First-principles data

We ran r2SCAN+rVV10 on the reaction [C2H5O]* + Ru(chd)(CO)3 → [C2H5O]Ru(chd)(CO)2* + CO (Ru(chd)(CO)3 = tricarbonyl(1,3-cyclohexadiene)ruthenium) at a full inhibitor layer of ethanol (bound by EtOH → C2H5O* + ½ H2; 5.7 per nm²), less one molecule per cell, on bare Ru(0001) slab (supercell area of 1.57 nm²) (remark: not checked against measurements; a spectator ligand has slipped on or left its metal) and found that its E(adsorbed products) − E(separated reactants) is -2.19 eV and its reaction energy from the separated reactants to the separated products is -0.09 eV.
We ran rev-vdW-DF2 on the elementary step MoF5* + Si* → MoF4* + SiF* on Mo(110) (remark: this method puts whole depositions too far uphill) and found that its reaction energy for separately adsorbed reactants and products is -0.85 eV.